Computed values

| compound | space group | method | mean atomic volume [A^3/atom] |
|---|---|---|---|
| HfZr2S6 | R-3 | HSE06+D3 | 23 |
| Mo2S3Te | C2/m, No. 12 | SevenNet-l3i5+D3(BJ) (machine-learned potential) | 19 |
| Ca2TiGeO6 | I4/m | MACE-MPA-0 (machine-learned potential) | 11 |
| Ti3IrO | Cmcm | DFT (PBEsol) | 13 |
| Tb2BiO2 | I4/mmm, No. 139 | DFT (r2SCAN) | 20 |
| Si4Se3S | C2 | r2SCAN+rVV10 | 26 |
| Be2SnPbSb4 | I-4, No. 82 | PET-OMAD-S (machine-learned potential) | 28 |
| KBaSb | P6_3/mmc, No. 194 | DFT (PBEsol) | 37 |
| V2MoSi2 | P4/mbm | HISS | 13 |
| MgCu2SiS2Te2 | Fmm2, No. 42 | DFT (r2SCAN) | 23 |
| RhNiGe | F-43m, No. 216 | vdW-DF2 | 16 |
| Hf3Zr2WSi6C12 | P31m, No. 157 | DFT (PBEsol) | 13 |
| SnSi3CGe3 | R3m, No. 160 | PET-OMat-S (machine-learned potential) | 20 |
| Pb8Mg2TeS5Se4 | Amm2, No. 38 | DFT (PBEsol) | 26 |
| BaPb4Se5 | Immm, No. 71 | DFT (r2SCAN) | 31 |
| La2PbI2 | R-3m, No. 166 | r2SCAN+rVV10+SOC | 40 |
| Ba2UMnS4O2 | I4/mmm | SOGGA | 21 |
| In2AlAs3 | Imm2, No. 44 | DFT (r2SCAN) | 26 |
| Nb4InC2Se | P-6m2 | DFT (r2SCAN) | 15 |
| La2NiTiO6 | P21/c | r2SCAN+rVV10 | 12 |
| Ca3STe2 | P-3m1, No. 164 | DFT (r2SCAN) | 29 |
| Pd4AgAu3Zn2 | Amm2 | DFT (PBEsol) | 15 |
| Ac4Cu2Ag2O4SeS3 | Fmm2, No. 42 | DFT (r2SCAN) | 20 |
| CsZn2BO3Cl2 | R32, No. 155 | DFT (PBEsol) | 23 |
| AuAl | Pnma | PET-OMat-S (machine-learned potential) | 18 |
| K3Rb5Pd4S4Se4 | P1, No. 1 | DFT (PBEsol) | 26 |
| Cs3Au2I | C2/c, No. 15 | SevenNet-l3i5 (machine-learned potential) | 53 |
| Mg2Y2Rh4Sn3Si | Cm, No. 8 | PET-OMat-S (machine-learned potential) | 20 |
| La3YBiSb3 | Amm2, No. 38 | PET-OMat-S (machine-learned potential) | 34 |
| HfZrMoGe2 | Cmmm | DFT (r2SCAN) | 18 |
| YSbO3 | R3m, No. 160 | DFT (PBEsol) | 17 |
| Nb2WSi3Ge3 | C2, No. 5 | r2SCAN+SOC | 15 |